Nb2FeNi3 (P63/mmc) by DFT-r2SCAN -> enthalpy of formation -0.15 eV per atom
CuAl0.75Ga0.25Te2 (I-42d), random-alloy phase by r2SCAN+rVV10 -> enthalpy of formation -0.38 eV per atom
1T-TiSeS by r2SCAN+rVV10 -> enthalpy of formation -1.41 eV per atom
Hg(NO3)I (Pnma) by r2SCAN+rVV10 -> enthalpy of formation -0.38 eV per atom
AlNb0.25Ta0.75O4 (C2/m), random-alloy phase by DFT-r2SCAN -> enthalpy of formation -3.17 eV per atom
Sr3CaH4Br4 (P4mm) by r2SCAN+rVV10 -> enthalpy of formation -1.60 eV per atom
Gd2Si0.375Ge0.625O5 (P2_1/c), random-alloy phase by DFT-r2SCAN -> enthalpy of formation -3.27 eV per atom
Cu2ZrS3 (P21/m) by r2SCAN+rVV10 -> enthalpy of formation -0.95 eV per atom
delta-TaN by DFT-r2SCAN -> enthalpy of formation -0.96 eV per atom; vs experiment: TaN (phase not stated): formation enthalpy = -59 kcal/mol (298 K)
Y0.875Bi0.125VO4 (I4_1/amd), random-alloy phase by DFT-r2SCAN -> enthalpy of formation -3.15 eV per atom
europium carbide EuC2 (I4/mmm) by DFT-r2SCAN -> enthalpy of formation -0.19 eV per atom; vs experiment: EuC2 (phase not stated): formation enthalpy = -15 kcal/mol (298 K)
barium arsenide BaAs2 (Pc) by r2SCAN+rVV10 -> enthalpy of formation -0.99 eV per atom
intermetallic Sr2RhCu (R3m) by r2SCAN+rVV10 -> enthalpy of formation -0.18 eV per atom
ZnSi0.5Ge0.5N2 (Pna21), random alloy by DFT-r2SCAN -> enthalpy of formation -0.65 eV per atom
Sr3Si0.625Ge0.375O (Pnma), random alloy by r2SCAN+rVV10 -> enthalpy of formation -1.57 eV per atom
Ti0.5Sn0.5S2 (Fd-3m), random-alloy phase by DFT-r2SCAN -> enthalpy of formation -0.94 eV per atom
Pb0.857Cd0.143Se (Fm-3m), random-alloy phase by r2SCAN+rVV10 -> enthalpy of formation -0.66 eV per atom
YTi0.875Al0.125O3 (Pnma), random alloy by r2SCAN+U -> enthalpy of formation -3.60 eV per atom
stannite-type Cu2MnSnSe4 by DFT-r2SCAN -> enthalpy of formation -0.49 eV per atom
Ta4N5 (I4/m) by DFT-r2SCAN -> enthalpy of formation -1.27 eV per atom
Mg(V0.25Al0.75)2O4 (I4_1/amd), random-alloy phase by r2SCAN+U -> enthalpy of formation -3.17 eV per atom
defect chalcopyrite CoGa2S4 by DFT-r2SCAN -> enthalpy of formation -0.74 eV per atom
α-Bi2Ti4O11 by DFT-r2SCAN -> enthalpy of formation -2.75 eV per atom
Hf0.625Zr0.375SiO4 (I4_1/amd), random-alloy phase by DFT-r2SCAN -> enthalpy of formation -3.44 eV per atom
bismuth molybdenum oxide Bi2MoO6 (Cmce) by DFT-r2SCAN -> enthalpy of formation -1.69 eV per atom
BiFe0.75Al0.25O3 (R3c), random alloy by r2SCAN+U -> enthalpy of formation -1.73 eV per atom
YAl7N8 (Cm) by DFT-r2SCAN -> enthalpy of formation -1.52 eV per atom
nickel cobalt manganese selenide NiCoMnSe3 (P2_1/m) by r2SCAN+rVV10 -> enthalpy of formation -0.43 eV per atom
yttrium gallium sulfide Y3GaS6 (Cmc2_1) by DFT-r2SCAN -> enthalpy of formation -2.02 eV per atom
strontium bismuth oxide SrBi2O6 (P-31m) by DFT-r2SCAN -> enthalpy of formation -1.49 eV per atom
Cd0.5Sr0.5CN2 (R-3m), random alloy by DFT-r2SCAN -> enthalpy of formation -0.49 eV per atom
BaPtCl5 (C2/c) by r2SCAN+rVV10 -> enthalpy of formation -1.66 eV per atom